Computed values

Task: estimate the LAK on r²SCAN geometries result for an In atom (bonded to 5 O; 3.51 Å from the defect) at an O vacancy holding one H (charge -1; as H on metal; the missing O was bonded to 3 In and 1 Ga; nearest metals In at 1.8 Å, Ga at 1.9 Å, In at 2.4 Å, In at 2.8 Å and In at 3.4 Å) in amorphous phase of In-Ga-Zn-O with 10:1:1 cation stoichiometry (remark: such values missed their lab check, which had only other elements; a learned potential made the glass; it may ionize in a larger cell; metals trap two of the electrons, and in HSE06 such forms are almost never as stable as charge +1).
Answer: quadrupole coupling constant C_Q of ¹¹⁵In -143 MHz

Q: What does LAK on r²SCAN geometries give for an In atom (bonded to 5 O; 3.34 Å from the defect) at interstitial H (charge +1; as a hydroxyl; nearest metals Ga at 2.7 Å, Ga at 2.7 Å, In at 2.8 Å, In at 2.8 Å and In at 3.0 Å) in amorphous phase of In-Ga-Zn-O with 4:1:1 cation stoichiometry (remark: such values missed their lab check, which had only other elements; a learned potential made the glass)?
A: The quadrupole coupling constant C_Q of ¹¹⁵In is 274 MHz.

Task: estimate the DFT (r2SCAN) result for an In atom (bonded to 5 O; 3.76 Å from the defect) at an O vacancy holding one H (charge -1; as H on metal; the missing O was bonded to 4 In; nearest metals In at 1.9 Å, In at 2.0 Å, In at 2.3 Å, In at 2.9 Å and Zn at 3.7 Å) in non-crystalline In-Zn oxide of metal composition In:Zn = 5:1 (remark: such values missed their lab check, which had only other elements; a learned potential made the glass; it may ionize in a larger cell; metals trap two of the electrons, and in HSE06 such forms are almost never as stable as charge +1).
Answer: quadrupole coupling constant C_Q of ¹¹⁵In 236 MHz and asymmetry parameter of the nuclear quadrupole interaction 0.26

Task: estimate the DFT (r2SCAN) result for an In atom (bonded to 6 O at 2.11 to 2.39 Å) in amorphous phase of In-Ga-Zn-O with 1:1:2 cation stoichiometry (no defects, quench #7) (remark: such values missed their lab check, which had only other elements; a learned potential made the glass).
Answer: quadrupole coupling constant C_Q of ¹¹⁵In -131 MHz and asymmetry parameter of the nuclear quadrupole interaction 0.78

Q: What does DFT (r2SCAN) give for an In atom (bonded to 6 O; 3.68 Å from the defect) at an O vacancy (charge +2; the missing O was bonded to 2 In and 1 Ga; nearest metals Ga at 2.1 Å, In at 2.2 Å, In at 2.3 Å, In at 3.2 Å and Zn at 3.3 Å) in amorphous phase of In-Ga-Zn-O with 3:1:1 cation stoichiometry (remark: such values missed their lab check, which had only other elements; a learned potential made the glass; includes a lasting rearrangement of the glass)?
A: The quadrupole coupling constant C_Q of ¹¹⁵In is -260 MHz and the asymmetry parameter of the nuclear quadrupole interaction is 0.80.

Q: What does HSE06 on r²SCAN geometries give for an In atom (neighbours O at 2.09, 2.14, 2.21, 2.24 and 2.28 Å; H at 1.84 Å; nearest metal Ga at 3.09 Å; 1.84 Å from the defect) at an O vacancy holding two H (charge 0; as two H on metals; the missing O was bonded to 3 In and 1 Ga; nearest metals In at 2.1 Å, Ga at 2.2 Å, In at 2.3 Å, In at 2.4 Å and In at 3.3 Å) in non-crystalline In-Ga oxide of metal composition In:Ga = 3:1 (remark: such values missed their lab check, which had only other elements; a learned potential made the glass)?
A: The quadrupole coupling constant C_Q of ¹¹⁵In is -145 MHz and the asymmetry parameter of the nuclear quadrupole interaction is 0.36.

Task: estimate the DFT (r2SCAN) result for an In atom (bonded to 6 O; 2.98 Å from the defect) at an O vacancy holding one H (charge +1; as H on metal; the missing O was bonded to 4 In; nearest metals In at 2.0 Å, In at 2.3 Å, In at 2.4 Å, In at 2.5 Å and In at 3.3 Å) in amorphous In-Ga oxide (In:Ga = 2:1) (remark: such values missed their lab check, which had only other elements; a learned potential made the glass; includes a lasting rearrangement of the glass).
Answer: quadrupole coupling constant C_Q of ¹¹⁵In 191 MHz and asymmetry parameter of the nuclear quadrupole interaction 0.71

Q: What does HSE06 on r²SCAN geometries give for an In atom (with a share of the trapped electrons; neighbours O at 2.07, 2.11 and 2.15 Å; nearest metal In at 2.94 Å; 3.76 Å from the defect) at an O vacancy holding one H (charge -1; as H on metal; the missing O was bonded to 3 In and 1 Zn; nearest metals In at 1.8 Å, In at 2.3 Å, Zn at 2.7 Å, In at 3.7 Å and In at 3.8 Å) in non-crystalline In-Zn oxide of metal composition In:Zn = 2:1 (remark: such values missed their lab check, which had only other elements; a learned potential made the glass; it may ionize in a larger cell; metals trap two of the electrons, and in HSE06 such forms are almost never as stable as charge +1)?
A: The quadrupole coupling constant C_Q of ¹¹⁵In is -215 MHz and the asymmetry parameter of the nuclear quadrupole interaction is 0.69.

Q: What does DFT (r2SCAN) give for an In atom (bonded to 5 O; 3.21 Å from the defect) at interstitial H (charge +1; as a hydroxyl; nearest metals Zn at 2.5 Å, In at 2.6 Å, In at 2.7 Å, Zn at 2.9 Å and In at 3.1 Å) in amorphous phase of In-Ga-Zn-O with 2:1:2 cation stoichiometry (remark: such values missed their lab check, which had only other elements; a learned potential made the glass)?
A: The quadrupole coupling constant C_Q of ¹¹⁵In is 245 MHz and the asymmetry parameter of the nuclear quadrupole interaction is 0.17.

Task: estimate the DFT (r2SCAN) result for an In atom (bonded to 5 O at 2.06 to 2.20 Å) in amorphous form of In₂O₃ (no defects, quench #6) (remark: such values missed their lab check, which had only other elements; a learned potential made the glass).
Answer: quadrupole coupling constant C_Q of ¹¹⁵In 191 MHz and asymmetry parameter of the nuclear quadrupole interaction 0.71

Q: What does DFT (r2SCAN) give for an In atom (bonded to 5 O; 3.12 Å from the defect) at an O vacancy (charge +2; the missing O was bonded to 2 In, 1 Ga and 1 Zn; nearest metals Ga at 2.1 Å, In at 2.3 Å, Zn at 2.6 Å, In at 3.1 Å and Zn at 3.3 Å) in amorphous In-Ga-Zn oxide (In:Ga:Zn = 1:2:1) (remark: such values missed their lab check, which had only other elements; a learned potential made the glass)?
A: The quadrupole coupling constant C_Q of ¹¹⁵In is -357 MHz and the asymmetry parameter of the nuclear quadrupole interaction is 0.49.

Q: What does LAK on r²SCAN geometries give for an In atom (bonded to 5 O and 1 H; to 6 O without the defect; 2.08 Å from the defect) at an O vacancy holding two H (charge +2; as one H on metal and a hydroxyl; the missing O was bonded to 2 In, 1 Ga and 1 Zn; nearest metals In at 2.2 Å, Zn at 2.2 Å, In at 2.3 Å, Ga at 2.3 Å and In at 3.4 Å) in amorphous phase of In-Ga-Zn-O with 5:1:3 cation stoichiometry (remark: such values missed their lab check, which had only other elements; a learned potential made the glass)?
A: The quadrupole coupling constant C_Q of ¹¹⁵In is 224 MHz.

Q: What does LAK on r²SCAN geometries give for an In atom (bonded to 5 O; 3.27 Å from the defect) at an O vacancy holding one H (charge -1; as H on metal; the missing O was bonded to 3 In and 1 Ga; nearest metals Ga at 1.7 Å, In at 2.0 Å, In at 2.4 Å, In at 2.7 Å and In at 2.9 Å) in non-crystalline In-Ga oxide of metal composition In:Ga = 1:1 (remark: such values missed their lab check, which had only other elements; a learned potential made the glass; the structure isn't a minimum in HSE06; it may ionize in a larger cell; metals trap two of the electrons, and in HSE06 such forms are almost never as stable as charge +1; the sign means little, as η is near 1)?
A: The quadrupole coupling constant C_Q of ¹¹⁵In is 189 MHz.

Task: estimate the HSE06 on r²SCAN geometries result for an In atom (bonded to 6 O; 2.89 Å from the defect) at two interstitial H from a split H2 (charge 0; as one H on metal and a hydroxyl; the metals nearest to either H are Zn at 1.7 Å, Zn at 1.8 Å, In at 2.7 Å, Zn at 2.7 Å and Zn at 2.7 Å) in amorphous phase of In-Ga-Zn-O with 5:1:6 cation stoichiometry (remark: such values missed their lab check, which had only other elements; a learned potential made the glass).
Answer: quadrupole coupling constant C_Q of ¹¹⁵In -145 MHz

Task: estimate the HSE06 on r²SCAN geometries result for an In atom (bonded to 5 O at 2.08 to 2.20 Å) in non-crystalline In-Zn oxide of metal composition In:Zn = 1:1 (no defects, quench #7) (remark: such values missed their lab check, which had only other elements; a learned potential made the glass).
Answer: quadrupole coupling constant C_Q of ¹¹⁵In 308 MHz

Task: estimate the HSE06 on r²SCAN geometries result for an In atom (bonded to 5 O; 3.25 Å from the defect) at an O vacancy (charge +2; the missing O was bonded to 2 Ga and 1 Zn; nearest metals Ga at 2.0 Å, Zn at 2.2 Å, Ga at 2.2 Å, Ga at 2.9 Å and Ga at 2.9 Å) in amorphous phase of In-Ga-Zn-O with 1:3:2 cation stoichiometry (remark: such values missed their lab check, which had only other elements; a learned potential made the glass).
Answer: quadrupole coupling constant C_Q of ¹¹⁵In -379 MHz